Compound; Space group; System; Functional; Remark; Result
ordered Mg0.2Zn0.8O; R-3m; under +3.38% shear between [0001] and [11-20]; PBE+D3(BJ); doubtful; mh* (harmonic average over directions) 1.110 m_e
Fe2Pt3Ni3; P4mm; +2% (001) biaxial strain, out-of-plane dimension fixed; DFT-PBEsol; -; total magnetic moment per atom 1.15 μB/atom
zirconium oxysulfide; F-43m; -; DFT-r2SCAN; doubtful: it includes the strain energy of another functional's geometry; formation enthalpy -2.08 eV/atom
InAl2AsSb2; P3m1; -; DFT-PBE; -; "ρ 4.534 g/cm3; mean distance to the closest neighbouring atom 2.656 Å; unit-cell edge length a 4.373 Å; c-axis length 10.78 Å; average distance from the In site to its 4 nearest neighbors 2.745 Å"